Computed values

According to rev-vdW-DF2, VWTa2S8 [Imm2, #44] (at 1 GPa) has a density of states within about 0.4 eV of the Fermi level of 0.568 states/eV per atom.
According to DFT (PBEsol), MgCu2O3 [Pmmn] (+1% uniaxial strain along [100], other dimensions held) (remark: doubtful: the average over energy may be far from the value at the Fermi level itself, and can even change the other way) has a density of states within about 0.4 eV of the Fermi level of 0.360 states/eV per atom.
According to DFT (PBEsol), ordered Hf1.5Ti0.5O [C2/m, #12] has a density of states within about 0.4 eV of the Fermi level of 0.431 states/eV per atom, a shear modulus (Hill average) of 116.5 GPa, a Young's modulus (Hill average) of 288.5 GPa, a Poisson's ratio (Hill average) of 0.238, a longitudinal speed of sound in a polycrystal of 5.315 km/s and a transverse speed of sound in a polycrystal of 3.117 km/s.
At the DFT (PBEsol) level, Cu5Au [Pmmn, #59] (+0.75% uniaxial strain along [001]) shows a density of states within about 0.4 eV of the Fermi level of 0.299 states/eV per atom, an energy relative to the unstrained cell of 0.296 meV/atom and a uniaxial stress, positive in tension of 1.139 GPa.
At the vdW-DF level, GaPd8Co2 [C2/m, #12] shows a density of states within about 0.4 eV of the Fermi level of 1.004 states/eV per atom, a spin polarisation near the Fermi level of -51.96 % and a largest spin moment on one atom of 1.991 μB.
According to optB86b-vdW, μ-Ni7Nb6 has a density of states within about 0.4 eV of the Fermi level of 1.135 states/eV per atom.
At the DFT (PBEsol) level, Sc6As4TeS [C2/m, #12] (-2% uniaxial strain along [001]) shows a density of states within about 0.4 eV of the Fermi level of 0.338 states/eV per atom, an energy relative to the unstrained cell of 3.401 meV/atom and a uniaxial stress, positive in tension of -2.646 GPa.
According to r2SCAN meta-GGA, Pd3Te8 [R-3, #148] has a density of states within about 0.4 eV of the Fermi level of 0.512 states/eV per atom.
At the HSE06 hybrid DFT level, Co2TaB [P21/c, #14] shows a density of states within about 0.4 eV of the Fermi level of 0.200 states/eV per atom.
According to mBEEF, BaNb5O8 [P4/m] has a density of states within about 0.4 eV of the Fermi level of 0.164 states/eV per atom.
At the HSE06+D3(BJ) level, Pt5SSe4Te5 [P3m1, #156] (+0.5% biaxial strain in the (0001) plane) shows a density of states within about 0.4 eV of the Fermi level of 0.308 states/eV per atom.
According to WC, Cu3AsS3Se [Ama2, #40] has a density of states within about 0.4 eV of the Fermi level of 0.273 states/eV per atom.
At the HSE06 hybrid DFT level, Al3Ga4N4As3 [Imm2, #44] shows a density of states within about 0.4 eV of the Fermi level of 0.056 states/eV per atom.
According to DFT (PBEsol), Sr2N2S [C2/c] (on the lattice of Ca2N2S) has a density of states within about 0.4 eV of the Fermi level of 0.495 states/eV per atom.
According to DFT (PBEsol), Fe2Pd6Au [Fmmm] (spins ferromagnetic) has a density of states within about 0.4 eV of the Fermi level of 0.829 states/eV per atom, a spin polarisation near the Fermi level of -45.71 % and a largest spin moment on one atom of 3.108 μB.
According to BEEF-vdW, Ni2CoRuSi8 [R-3m, #166] has a density of states within about 0.4 eV of the Fermi level of 0.273 states/eV per atom.
According to DFT (PBEsol), Mg2Sn5S5Se2 [R3m] (-1.6% biaxial strain in the (10-10) plane) has a density of states within about 0.4 eV of the Fermi level of 0.078 states/eV per atom, an energy relative to the unstrained cell of 3.628 meV/atom and a mean in-plane stress, positive in tension of -1.614 GPa.
According to r2SCAN meta-GGA, Ga2ZnCo9 [P4/mmm, #123] (-4.5% biaxial strain in the (001) plane, other dimensions held) has a density of states within about 0.4 eV of the Fermi level of 0.916 states/eV per atom, a spin polarisation near the Fermi level of -78.54 % and a largest spin moment on one atom of 1.708 μB.
According to DFT-LDA, Ir4Mg2SrSi4 [I-42m, #121] has a density of states within about 0.4 eV of the Fermi level of 0.384 states/eV per atom.
At the MS1 level, Ni2LuSi3 [I4/mmm, #139] shows a density of states within about 0.4 eV of the Fermi level of 0.450 states/eV per atom.
According to HSE06 hybrid DFT, Ni6Co2FeMn3 [Pmm2, #25] (+1% biaxial strain in the (001) plane) has a density of states within about 0.4 eV of the Fermi level of 0.364 states/eV per atom, a spin polarisation near the Fermi level of -50.68 % and a largest spin moment on one atom of 3.759 μB.
At the HSE06 hybrid DFT level, ordered Hf0.5Zr0.5Co2 [P-3m1, #164] (remark: doubtful: the cell isn't fully relaxed) shows a density of states within about 0.4 eV of the Fermi level of 0.552 states/eV per atom, a spin polarisation near the Fermi level of -6.61 % and a largest spin moment on one atom of 2.074 μB.
According to r²SCAN+rVV10, Mo6Ni5Nb [Immm, #71] has a density of states within about 0.4 eV of the Fermi level of 1.137 states/eV per atom.
At the r²SCAN+SOC level, CdZn4Lu6Si [Cmmm, #65] (on the lattice of Sc6Zn4CdSi) shows a density of states within about 0.4 eV of the Fermi level of 0.543 states/eV per atom.